Calculations on a Ga atom (bonded to 4 O at 1.81 to 1.88 Å) in underdense amorphous InGaZnO4 of density 5.24 g/cm³ (pristine structure from quench run 4) with r2SCAN (remark: such values missed their lab check; a learned potential made the glass) yield a ⁷¹Ga quadrupole coupling constant (C_Q) of 14.6 MHz and a quadrupole asymmetry parameter η of 0.65.